DFT results

1. NaAlVO4 (space group Cmc21): PBEsol largest atomic moment 0.50 μB, magnetisation 0.00 T, lead of parallel spins over the best other order -85 meV per magnetic atom
2. rhombohedral Co$_{10}$Ge$_3$O$_{16}$ (space group R$\bar{3}$m): r2SCAN (remark: the magnetic order is undecided) largest atomic moment 2.55 μB, magnetisation 0.48 T, lead of parallel spins over the best other order -50 meV per magnetic atom
3. rhombohedral GeScY (space group R3m): r2SCAN largest atomic moment 0.04 μB, magnetisation 0.02 T, size of the spin polarisation at Fermi level 54 %, lead of parallel spins over the best other order 10 meV per magnetic atom
4. tetragonal Cl$_5$Re (space group I4/m): r2SCAN+rVV10 largest atomic moment 1.07 μB, magnetisation 0.00 T, lead of parallel spins over the best other order -17.4 meV per magnetic atom
5. monoclinic MnO$_4$Sn (space group P2/c): r2SCAN+U largest atomic moment 2.60 μB, magnetisation 0.00 T, lead of parallel spins over the best other order -2 meV per magnetic atom
6. Ag4Fe5O10 (space group P-1): r2SCAN+U (remark: the magnetic order is undecided) largest atomic moment 3.93 μB, magnetisation 0.23 T, size of the spin polarisation at Fermi level 13 %, lead of parallel spins over the best other order -13 meV per magnetic atom
7. Hf6CoGa2 (space group P-62m): r2SCAN largest atomic moment 0.08 μB, magnetisation 0.02 T, size of the spin polarisation at Fermi level 12 %, lead of parallel spins over the best other order 1 meV per magnetic atom
8. L10 IrV (space group P4/mmm): r2SCAN largest atomic moment 0.67 μB, magnetisation 0.00 T, size of the spin polarisation at Fermi level 0.0 %, lead of parallel spins over the best other order -14.6 meV per magnetic atom
9. monoclinic Fe$_2$O$_6$U (space group P2$_1$): r2SCAN largest atomic moment 3.80 μB, magnetisation 0.00 T, lead of parallel spins over the best other order -200 meV per magnetic atom
10. Cr(OH)3 (space group P1): r2SCAN+rVV10 largest atomic moment 2.39 μB, magnetisation 0.00 T, lead of parallel spins over the best other order -16 meV per magnetic atom
11. tetragonal AlGeIr$_4$Mn$_2$ (space group P4/mmm): r2SCAN largest atomic moment 3.80 μB, magnetisation 0.96 T, size of the spin polarisation at Fermi level 83 %, lead of parallel spins over the best other order 94.2 meV per magnetic atom
12. LaMg2RuO6 (space group P21): r2SCAN largest atomic moment 1.52 μB, magnetisation 0.00 T, lead of parallel spins over the best other order -23 meV per magnetic atom
13. orthorhombic FOTi (space group Pmn2$_1$): r2SCAN+U (remark: the magnetic order is undecided) largest atomic moment 0.68 μB, magnetisation 0.33 T, lead of parallel spins over the best other order 0.0 meV per magnetic atom
14. monoclinic IrNa$_3$O$_6$Zn$_2$ (space group C2/m): r2SCAN (remark: the magnetic order is undecided) largest atomic moment 0.84 μB, magnetisation 0.00 T, size of the spin polarisation at Fermi level 0.0 %, lead of parallel spins over the best other order -3 meV per magnetic atom
15. orthorhombic GeMnO$_4$ (space group Pmn2$_1$): r2SCAN+U largest atomic moment 2.55 μB, magnetisation 0.00 T, lead of parallel spins over the best other order -15 meV per magnetic atom
16. rhombohedral GdLaO$_3$ (space group R3c): r2SCAN largest atomic moment 6.85 μB, magnetisation 0.00 T, lead of parallel spins over the best other order -1 meV per magnetic atom